Cs2RbI3 (Cmcm) was studied in HSEsol, where its theoretical VBM–CBM gap equals 4.66 eV.
κ-Fe3AlC (Pm-3m) was studied in DFT-PBE, where its formation enthalpy equals -0.17 eV per atom.